{"formula": "rhombohedral ordered Sn0.5Ge0.5Se0.5Te0.5", "sg": "R3m, rhombohedral", "case": "(11-20) surface plane, 8.5-Å-thick slab", "xc": "optB88-vdW", "CBM depth below vacuum [eV]": 4.27}
{"formula": "Bi5SbTe3Se6", "case": "sheet", "xc": "r2SCAN+D4", "remark": "doubtful", "CBM depth below vacuum [eV]": 4.63}
{"formula": "CdZn2S3", "sg": "I-4m2", "case": "(100) surface, 7.9 Å film", "xc": "PBE+U", "CBM depth below vacuum [eV]": 3.96}
{"formula": "Ga3As2Sb", "sg": "P3m1", "case": "(11-20) surface, 8.2 Å film", "xc": "HSE06", "CBM depth below vacuum [eV]": 3.75}